Simulation summary

- free-standing (001) slab of polar orthorhombic (Pca21) ZrO2 with 3 cation layers, c as polar axis, positive polar surface functionalized with OH⁻ and negative one with H⁺, areal density 1 per 27 Å² each: PBEsol on r2SCAN+rVV10 geometries (remark: not checked against measurements) surface energy (mean of both faces, relative to the crystal and free H2O at 0 K) 1.14 J/m², energy relative to the bulk monoclinic (P21/c) phase and free H2O at 0 K 685.2 meV per cation, energy of the crystal that it was cut from relative to the bulk monoclinic (P21/c) phase 52.3 meV per cation
- T-phase (P42/nmc) HfO2 (101) film with 5 layers of metal ions and vacuum on both sides, indices referred to a 3.6 × 3.6 × 5.2 Å cell, 1 × (2 N substituting for 3 O) per 45 Å² surface cell on each side: r2SCAN+rVV10 (remark: not checked against measurements; it may have no barrier to the lower form; only metastable) surface energy (mean of both faces, relative to the crystal and free NH3 and H2O at 0 K) 3.45 J/m², energy relative to the bulk monoclinic (P21/c) phase and free NH3 and H2O at 0 K 1091.6 meV per cation, energy change from the bare film (per 3 O replaced by 2 N, taking up NH3 and giving off H2O, negative if favorable) 5.294 eV, energy above the lowest structure found for this film 43 meV per cation, magnitude of the difference between its faces' vacuum levels 0.00 eV, change in ionisation energy from the bare film (from the bulk band edge, mean of both faces) -0.50 eV
- a free-standing (001) film of 6 cation layers cut from monoclinic (P21/c) Hf0.5Zr0.5O2, Hf and Zr in alternate planes, with 1 HF taken up on each face per 27 Å² cell: LDA on r2SCAN+rVV10 geometries (remark: not checked against measurements) surface energy (mean of both faces, relative to the crystal and free HF at 0 K) 0.16 J/m², energy relative to the bulk monoclinic (P21/c) phase and free HF at 0 K 43.8 meV per cation, energy of the crystal that it was cut from relative to the bulk monoclinic (P21/c) phase 0.3 meV per cation, energy change from the bare film (per HF taken up, negative if favorable) -2.903 eV
- (011) HfSi surface (No. 62), outer planes as cut: Hf2/Si2/Si2/Hf2 at depths of 0.0/0.8/1.5/2.3 Å, axes: 6.9 × 3.8 × 5.2 Å: optB88-vdW//rev-vdW-DF2 (remark: not checked against measurements) surface energy 2.24 J/m²